DFT results

compound; symmetry; case; lab value; method; remark; net magnetization [μ_B/atom]
NiCoFe₂Ti; P4mm, #99; lattice parameters set to MnFe₂CoNi values; -; r²SCAN; -; 1.60
NiCo; Pmma, #51; at a pressure of 5 GPa; Co0.5Ni0.5 (alloy, fcc, Fm-3m) at ambient pressure: saturation moment per atom 1.173 μB (298 K); PBEsol+SOC; -; 1.17
Co₇Cr; P4/mmm, #123; -; -; vdW-DF-cx; doubtful; 0.92
Ga₂Au₄FeMn; P4/mmm, #123; lattice parameters set to MnFePt₄Ga₂ values; -; r²SCAN; -; 0.89
CuNi₂Pd₄Co; P4mm, #99; biaxially strained by +2% in the (001) plane; -; HSE06; doubtful: it relaxed to a cell whose proportions differ from the given one's by over 8%; 0.71
CrSiO₃; Pmma, #51; spin spiral, turn angle 120°; -; optB86b-vdW+U; -; 0.00
Co₄WHf₅; P4/mmm, #123; -; -; PBEsol; -; 0.15
OsCl₄ (osmium(IV) chloride); Cmmm, #65; biaxially strained by +1% in the (001) plane; -; r2SCAN+D3(BJ); -; 0.00
Cu₄ScGd; P2₁/m, #11; -; -; PBEsol; -; 1.20
VMnSe₃; P2₁/m, #11; biaxially strained by +0.75% in the (001) plane; -; HSE12s; -; 0.00
VZrHfSe₆; R3, #146; -; -; r2SCAN+D3(BJ); -; 0.12
CrBaS₂; P4/nmm, #129; -; -; LDA; -; 0.95